Simulation summary

With r2SCAN meta-GGA, we obtain for Ag4GaAl7 (P-3m1) a compression modulus of 96 GPa.